DFT results

| formula | symmetry | case | functional | remark | result |
|---|---|---|---|---|---|
| hydroxylated wurtzite ZnO(0001), with 5.6 bridging OH per nm² | - | reaction O-H* + Hf(NMe2)4 → O-Hf(NMe2)3* + HNMe2 (Hf(NMe2)4 = tetrakis(dimethylamido)hafnium), 1.08 nm² cell, gas at 10 Pa | transition-state theory on optB88-vdW//r2SCAN+rVV10 | r2SCAN+rVV10 missed its lab check on sticking probabilities; crowded by its periodic images; includes a rearrangement of the surface; the polar slab has an unscreened field | Arrhenius activation energy of the reaction from the adsorbed state at 250 °C 0.34 eV; lg(k/s⁻¹) for the reaction starting from the adsorbed state, 250 °C 9.1 |
| thermal ALD of Ru on Ru(0001) from Ru(MeCp)2, then O2, then H2 | - | doses: 10 Pa for 2 s then 100 Pa for 10 s then 100 Pa for 10 s, with 5 s purges | a mean-field microkinetic model on rev-vdW-DF2 (worse than guessing on published processes) | this model missed its lab check; the model has no sink for the precursor's carbon, so any that stays limits growth; no sign that the precursor is stable; rests on which adsorbates are assumed to crowd each other; the precursor may go on decomposing, so the real window may end far lower; the film may be impure | atomic layer deposition window, upper temperature (scanned 50–400 °C) 400 °C |
| an O vacancy holding two H in amorphous Ga-Zn oxide (Ga:Zn = 5:1) | - | - | DD-PBE0 | a learned potential made the glass; not checked against measurements | standard deviation over sites of the reaction energy per H for filling the vacancy from H2 gas, charge state 0 empty and 0 filled, Fermi level at the CBM 0.31 eV; standard deviation over sites of the reaction energy per H for filling the vacancy from H2 gas, charge state +2 empty and 0 filled, Fermi level at the CBM 0.34 eV |
| tetragonal KCu2Se2 | I4/mmm, #139 | relaxed using the r2SCAN functional | r2SCAN + Boltzmann transport with a constant relaxation time | this method missed its lab check on Hall coefficients for a constant mean free path; so anisotropic that a polycrystal's value can lie far from the mean | ordinary RH at 295 K (H ∥ a, low-field limit, negative if electron-like) 7.78 ×10⁻¹⁰ m³/C; ordinary part of the weak-field Hall coefficient at 295 K for H//c (RH < 0 if electron-like) 2.89 ×10⁻¹⁰ m³/C; ordinary Hall coefficient R0 in the weak-field limit at 295 K, averaged over directions (negative for electron-like carriers) 6.15 ×10⁻¹⁰ m³/C |
| first transition state in the aqueous cleavage of the Si-O bond of Si(OH)2-O in the ring Si(OH)2O(SiH2O)4 (a cluster model of SiO2) by HF | - | 3 further explicit waters, etchant at 1 mol/L, associative path; at this point: Si-F forms and H transfer | ωB97M-V/SMD//B3LYP-D4 | - | bond order (Wiberg) of the Si–O linkage to the departing fragment 0.62; IAO atomic charge at the Si centre 1.91 e; leaving O atom charge (IAO) -1.03 e; Wiberg bond index (WBI) for the incipient Si–F bond 0.22 |
| an antiparallel bilayer of WSe2 in AbA AcA stacking | - | sites lettered from the bottom, anions in capitals | r2SCAN+rVV10 | not checked against measurements | energy relative to AbA BaB stacking 72.33 meV per unit cell; perpendicular distance between facing atomic planes of neighbouring layers 3.853 Å |
| cyclo[CH2CH2CH2CHCH] adsorbed on N-terminated ε-TaN(10-11) | - | - | RPBE//rev-vdW-DF2 | the same calculation in rev-vdW-DF2 missed its lab check on binding energies | free energy of adsorption with harmonic vibrational contributions at 200 °C and 10 Pa 0.66 eV; free energy of adsorption with harmonic vibrational contributions at 300 °C and 10 Pa 0.94 eV; free energy of adsorption with harmonic vibrational contributions at 400 °C and 10 Pa 1.22 eV |
| the reaction CH3C(CH2)C(CH2)CH2* → CH2C(CH2)C(CH2)CH2* + H* on Al-terminated RuAl(100) | - | - | rev-vdW-DF2 | the barrier may be too low, as DFT didn't follow the whole path | C-H separation at the saddle point for the dissociating bond 1.85 Å; imaginary frequency of the transition state (magnitude, rigid slab) 375 cm-1; Q_ads^TS (Bader, net) -2.32 e; zero-point energy correction to the forward activation energy -0.14 eV |